Calculated properties

crystal; symmetry; theory; bulk modulus [GPa]
K6Li4Ba5Mg5H30; R3m; r2SCAN; 29
Na3Bi2O6; C2; r2SCAN; 53
HgCuPd6RhRuSc10; P4mm; r2SCAN; 119
ScTe; P4/nmm; PBEsol; 64
Ta3IrBa3RbCsO13; Cmcm; r²SCAN+rVV10; 114
V3AlCa8O16; P-1; r²SCAN+U; 145
LaCuS2; P21/c; r2SCAN; 71
Sn2HgYbP2; P-3m1; r²SCAN+rVV10; 39